Task: estimate the DFT (LDA) result for cubic ordered GaSb₀.₁₂₅P₀.₈₇₅ (No. 216) (remark: doubtful: it includes the strain energy of another functional's geometry).
Answer: enthalpy of mixing ΔH_mix from the F4̄3m end members GaP and GaSb 39.59 meV per atom

Q: What does DFT (LDA) give for tetragonal ordered GaSb₀.₅P₀.₅ (No. 115)?
A: The enthalpy of mixing ΔH_mix from the F4̄3m end members GaP and GaSb is 62.64 meV per atom.